Hg2Cd3SeS4 (space group I-4m2), (1110) face, Hg2Cd3SeS4 termination above Hg2Cd3SeS4, from the bulk band edges by r2SCAN+rVV10 => conduction band minimum below the vacuum level 5.3 eV
TlMo3Se3 (space group P63/m), (11-20) surface, ending in Se (out of MoSe) over Se, Mo (out of MoSe) and Se by r2SCAN => surface energy γ 0.2 J/m^2
Ba2Si3O8 (space group P21/c), V on Si's site, site 4e at 0.15 0.18 0.39 by r2SCAN with HSE06 band edges => unpaired electron number in the q = +1 state 0.00, unpaired electron number in the q = 0 state 1, unpaired electron number in the q = -1 state 2
cubic scandium mononitride, substitutional S impurity at the N site by r2SCAN with HSE06 band edges (remark: further charges may be stable) => donor level (0/+1) above Ev 0.92 eV, donor ionization energy (0/+1) 0.00 eV
barium hexafluoroarsenate (space group P1), substitutional Mo impurity at the As site, site 1a at 0.49 0.54 0.26 by r2SCAN+rVV10 with HSE06 band edges => no-phonon line energy for electron trapping by the defect in charge state +1 4.05 eV, reorganisation energy λ for electron capture by a centre of charge +1 1.22 eV, mean phonon energy ħω for electron capture at q = +1 58 meV, Huang–Rhys factor S (lower bound, electron capture, q = +1) 21.0, classical barrier height Eb for radiationless electron capture at defect charge +1 1.64 eV, luminescence band maximum for radiative capture of an electron by the defect with charge +1 2.83 eV
Y2CdGe2 (space group P4/mbm), (100) face, a half layer of Cd termination above Ge by r2SCAN => surface energy γ 1.1 J/m^2
WSb2O6 (space group P-1), (100) face, O termination above Sb, from the bulk band edges by r2SCAN => valence band maximum below the vacuum level 6.6 eV
platinum(IV) sulfide (space group P6_3mc) by HSE06 => calculated Eg (monolayer) 2.70 eV
NiPd2Zn3 (space group P4/mmm), (103) face, NiPd2Zn3 termination above NiPd2Zn3 by r2SCAN => surface energy γ 1.4 J/m^2
hafnium zirconate (space group Pc), pair made of a substitutional Al impurity at the Hf site and a substitutional Sr impurity at the Hf site, an ordered alloy by r2SCAN => metastable triple acceptor level (−3/−2) above Ev 0.88 eV
gallia, interstitial Ti diffusion, β-phase, doubly positive by RPA+ on HSE06's orbitals (remark: In r2SCAN a form with the displaced host atom further from the guest, or the host further rearranged, lies up to 0.2 eV below the lowest compact form; In r2SCAN, at the highest saddle, a mostly filled level lies 0.21 eV above the host's conduction edge, so with that method's gap the defect may not hold this charge there; The program warned of excitonic_instability at the lowest form or on the highest hop, so an electronic state may not be the lowest; At the highest saddle the closed shell isn't the lowest electronic state; HSE06's gap at that k-point is only 0.41 eV in one structure, and the RPA is unsure at small gaps; HSE06's own value at that k-point differs by 0.38 eV from that with the cell's usual sampling, so the defect's levels disperse or its state differs; The program warned of excitonic_instability and gap_may_close; this method missed its lab check) => migration barrier along [0 0 1] 1.46 eV
anhydrous calcium tartrate (space group C2/c), substitutional S impurity at the O site, site 8f at 0.1 0.46 0.8, in equilibrium with the phases into which the crystal would decompose by r2SCAN+rVV10 with HSE06 band edges => formation energy (EF = Eg/2) 1.25 eV
magnesium ferrite (space group Imma), (110) face, a half layer of Fe termination above MgFeO4, from the bulk band edges by HSE06 => conduction band minimum below the vacuum level 3.5 eV
MgCdSeS (space group R3m), (11-20) face, MgCdSeS termination above MgCdSeS, from the bulk band edges by r2SCAN+rVV10 => conduction band minimum below the vacuum level 4.1 eV
V2Pd3 (space group I4/mmm), (101) face, a half layer of Pd termination above Pd and V by r2SCAN => shift of the outer Pd atoms toward the vacuum, relative to the slab midplane -0.14 Å
calcium magnesium nitride (space group P-3m1), substitutional S impurity at the N site, in the growth that favours it most by r2SCAN with HSE06 band edges (remark: further charges may be stable) => formation energy (charge +1, Fermi level at VBM) -0.05 eV, formation energy (charge 0, Fermi level at VBM) 3.19 eV
hexagonal La2O3 (space group P-3m1), Ta on La's site, in the growth that favours it most by r2SCAN with HSE06 band edges (remark: further charges may be stable) => formation energy (charge +2, Fermi level at VBM) -5.69 eV, formation energy (charge 0, Fermi level at VBM) 2.86 eV, formation energy (charge -1, Fermi level at VBM) 7.53 eV, formation energy (charge -2, Fermi level at VBM) 12.07 eV, formation energy (charge -3, Fermi level at VBM) 16.81 eV, formation energy (charge -4, Fermi level at VBM) 21.62 eV
Zn2Ge2AsP3 (space group C2), (11-1) surface, ending in ZnGeP2 over ZnGeAsP, from the bulk band edges by HSE06 => conduction band minimum below the vacuum level 3.8 eV
HoAl3 (space group Pm-3m), (110) face, a half layer of Al termination above HoAl by r2SCAN => surface energy γ 1.5 J/m^2
BaGe2 (space group Pnma), (101) surface, ending in 2 Ge over Ba, from the bulk band edges by r2SCAN => valence band maximum below the vacuum level 4.0 eV
rock-salt BaS (space group Fm-3m), interstitial S, in the growth that favours it most by r2SCAN+rVV10 with HSE06 band edges (remark: further charges may be stable) => formation energy (charge +2, Fermi level at VBM) 0.33 eV, formation energy (charge +1, Fermi level at VBM) 0.89 eV, formation energy (charge 0, Fermi level at VBM) 1.36 eV, formation energy (charge -2, Fermi level at VBM) 6.94 eV
La4Rh3 (space group I-43d), isolated Mn solute atom by r2SCAN (remark: it replaces La; with a chemical potential of -0.28 eV for the replaced atom) => solution energy E_sol (elemental solute reference) 0.96 eV
wurtzite gallium(III) nitride, pair made of a substitutional C impurity at the Ga site and a substitutional Sc impurity at the Ga site by HSE06 (remark: shallow levels aren't counted) => most positive stable net charge 2 e, lowest stable charge state q_min 0 e
foordite (tin niobate), Sn interstitial by r2SCAN with HSE06 band edges (remark: further charges may be stable) => transition level (+2/+4) above Ev 1.50 eV, transition level (+2/+4) below Ec 1.01 eV
Sr2NbN3 (space group C2/c), (001) surface, ending in N over Sr by r2SCAN => energy of occupied surface states above the valence band maximum 0.30 eV, onset of empty surface states below the bulk CB edge 0.15 eV, tensile surface stress τ averaged over in-plane directions 0.7 N/m
tetragonal silver indium diselenide, electron self-trapping by r2SCAN+rVV10 (remark: no self-trapped carrier was found) => polaron stabilization energy 0.00 eV
Sc6GeS4 (space group Cmcm), (001) surface, ending in half a plane of Sc over S and Sc by r2SCAN => vacuum work function 3.5 eV
LaMn2O5 (space group Pbam), (100) face, LaO2 termination above MnO2, from the bulk band edges by r2SCAN+U => conduction band minimum below the vacuum level 3.4 eV
Bi6HfO8(PO4)2 (space group C2), O interstitial by r2SCAN with HSE06 band edges => unpaired electron number in the q = +2 state 0.00, unpaired electron number in the q = +1 state 1, unpaired electron number in the q = 0 state 0.00, unpaired electron number in the q = -1 state 1, unpaired electron number in the q = -2 state 0.00
C12H24Br2FeN24O6 (space group P-1), (101) surface, ending in N (out of 4 N) over H (out of HN2), C, N (out of HNBr) and H, from the bulk band edges by r2SCAN+rVV10 => conduction band minimum below the vacuum level 4.2 eV
Ba2Sn0.611Zr0.389O4 (space group I4/mmm), random alloy by r2SCAN => atomic volume 17 Å³ per atom
LaIr2SnP (space group P4/nmm), (100) face, LaIr2SnP termination above LaIr2SnP by r2SCAN => tensile surface stress τ averaged over in-plane directions 1.3 N/m